Calculated properties

formula	symmetry	case	functional	remark	E_form [eV]
InAlP2	R3m	neutral Al vacancy (site 2 of 4), 48-atom cell, from the pure elements	MACE-MPA-0 (machine-learned potential)	-	3.8
Zr3Hf3N8	Imm2	neutral Hf self-interstitial (Hf_i), relative to the pure elements, supercell of 28 atoms	r2SCAN meta-GGA	-	1.3
TiTaNbC3	P3m1	neutral N interstitial (N_i), relative to the pure elements, supercell of 24 atoms	SevenNet-l3i5 (machine-learned potential)	-	2.7
SnGe4SeTe4	Cm	neutral Sn interstitial, 30-atom cell, from the pure elements	PET-OMAD-S (machine-learned potential)	doubtful: it includes the strain energy of another functional's geometry	1.5
CaZrPt6	P4/mmm	neutral vacancy on the Ca sublattice (VCa), relative to the pure elements, supercell of 32 atoms	PET-OMat-S (machine-learned potential)	-	3.5
GaAlAsSb	Pm	neutral antisite As on the Sb sublattice (AsSb) (site 3 of 4), relative to the pure elements, supercell of 32 atoms	r2SCAN meta-GGA	doubtful: it includes the strain energy of another functional's geometry	-0.4
SnSiS4	P-4m2	neutral S vacancy (next to 2 Sn), 24-atom cell, from the pure elements	r²SCAN+rVV10	-	1.1
LiZn	P4/mmm	neutral vacancy on the Li sublattice (VLi), supercell of 32 atoms, under zinc-rich conditions	PET-OMAD-S (machine-learned potential)	-	0.8
δ3-MoN	-	neutral vacancy on the Mo sublattice (VMo) (site 1 of 2), supercell of 32 atoms, under molybdenum-rich conditions	DFT (PBEsol)	-	1.4
FePtNi6	P4/mmm	neutral vacancy on the Ni sublattice (VNi) (next to 8 Ni and 4 Pt), relative to the pure elements, supercell of 32 atoms	PET-OMat-S (machine-learned potential)	-	1.3
CaCo2As2	I4/mmm	neutral vacancy on the Ca sublattice (VCa), relative to the pure elements, supercell of 25 atoms	r2SCAN meta-GGA	doubtful: it includes the strain energy of another functional's geometry	3.2
SiO2	P1	neutral H interstitial (H_i), supercell of 24 atoms, under silicon-rich conditions	PBE+D3(BJ)	doubtful: it includes the strain energy of another functional's geometry	2.2
W2Mo2S7Se	P3m1	neutral vacancy on the Mo sublattice (VMo) (site 1 of 2), relative to the pure elements, supercell of 36 atoms	PET-OMat-S+D3(BJ) (machine-learned potential)	-	6.4
Pt3TeSSe4	Cm	neutral antisite Te on the Se sublattice (TeSe) (site 4 of 4), relative to the pure elements, supercell of 27 atoms	r²SCAN+D3(BJ)	-	0.3
HgBa2CuO4	P4/mmm	neutral vacancy on the Hg sublattice (VHg), relative to the pure elements, supercell of 32 atoms	DFT (PBEsol)	-	1.5
B20 CoSi	P213	neutral Si vacancy, 32-atom cell, Co-rich	PET-OMat-S+D3(BJ) (machine-learned potential)	-	1.2